Ta3W2Mo in P3m1 | DFT-PBEsol | elastic constant C33: 375.3 GPa | elastic constant C44: 92.24 GPa | Poisson's ratio (Hill average): 0.356 | longitudinal speed of sound in a polycrystal: 4.648 km/s | transverse speed of sound in a polycrystal: 2.197 km/s | elastic Debye temperature: 289.5 K
tetragonal SrIrCoB2 in No. 119 | DFT-PBEsol | elastic constant C33: 140.6 GPa | elastic constant C44: 43.37 GPa | Poisson's ratio (Hill average): 0.225 | longitudinal speed of sound in a polycrystal: 4.942 km/s | transverse speed of sound in a polycrystal: 2.943 km/s | elastic Debye temperature: 395.9 K
TiTa2Ru4Al in P4/mmm | DFT-PBEsol | elastic constant C33: 420.8 GPa | elastic constant C44: 106.0 GPa | Poisson's ratio (Hill average): 0.309 | longitudinal speed of sound in a polycrystal: 5.719 km/s | transverse speed of sound in a polycrystal: 3.007 km/s | elastic Debye temperature: 409.9 K
hexagonal Sc3NiAl3Si2 in No. 189 | DFT-PBEsol | elastic constant C33: 204.9 GPa | elastic constant C44: 109.9 GPa | Poisson's ratio (Hill average): 0.203 | longitudinal speed of sound in a polycrystal: 7.740 km/s | transverse speed of sound in a polycrystal: 4.725 km/s | elastic Debye temperature: 614.6 K
tetragonal CaNi4Sn6 in No. 121 | DFT-PBEsol | elastic constant C33: 158.8 GPa | elastic constant C44: 32.15 GPa | Poisson's ratio (Hill average): 0.366 | longitudinal speed of sound in a polycrystal: 4.084 km/s | transverse speed of sound in a polycrystal: 1.879 km/s | elastic Debye temperature: 235.8 K
CsRb2Ag3Sb2 in R-3m | DFT-r2SCAN | elastic constant C33: 34.16 GPa | elastic constant C44: 12.53 GPa | Poisson's ratio (Hill average): 0.289 | longitudinal speed of sound in a polycrystal: 2.491 km/s | transverse speed of sound in a polycrystal: 1.358 km/s | elastic Debye temperature: 137.9 K
Hf2WGa3 in R-3m | HISS | elastic constant C33: 307.5 GPa | elastic constant C44: 126.3 GPa | Poisson's ratio (Hill average): 0.243 | longitudinal speed of sound in a polycrystal: 4.993 km/s | transverse speed of sound in a polycrystal: 2.910 km/s | elastic Debye temperature: 374.1 K
tetragonal SrMg2PtSi in No. 107 | DFT-PBEsol | elastic constant C33: 109.0 GPa | elastic constant C44: 30.21 GPa | Poisson's ratio (Hill average): 0.295 | longitudinal speed of sound in a polycrystal: 4.354 km/s | transverse speed of sound in a polycrystal: 2.349 km/s | elastic Debye temperature: 279.6 K
tetragonal LiFeCl4 in No. 82 | DFT-PBEsol | elastic constant C33: 11.66 GPa | elastic constant C44: 4.81 GPa | largest spin moment on one atom: 3.672 μB | longitudinal speed of sound in a polycrystal: 2.088 km/s
hexagonal Y2SnC in No. 194 | DFT-PBEsol | elastic constant C33: 159.3 GPa | elastic constant C44: 51.47 GPa | Poisson's ratio (Hill average): 0.246 | longitudinal speed of sound in a polycrystal: 5.102 km/s | transverse speed of sound in a polycrystal: 2.963 km/s | elastic Debye temperature: 350.4 K
tetragonal BaMgPtGe2 in No. 119 | DFT-PBEsol | elastic constant C33: 110.1 GPa | elastic constant C44: 50.19 GPa | Poisson's ratio (Hill average): 0.261 | longitudinal speed of sound in a polycrystal: 4.020 km/s | transverse speed of sound in a polycrystal: 2.285 km/s | elastic Debye temperature: 271.9 K
rhombohedral ordered InAs0.4Sb0.6 in No. 166 | DFT-PBEsol | elastic constant C33: 78.93 GPa | elastic constant C44: 35.71 GPa | Poisson's ratio (Hill average): 0.342 | longitudinal speed of sound in a polycrystal: 3.567 km/s | transverse speed of sound in a polycrystal: 1.749 km/s | elastic Debye temperature: 198.7 K